HSE06 gives melilite-type Eu2MnSi2O7 an electronic permittivity of 3.03, a refractive index of 1.74, a birefringence of 0.005, a reflectance below the gap of 0.073 and an electronic polarisability of 16.4 Å³ per formula unit.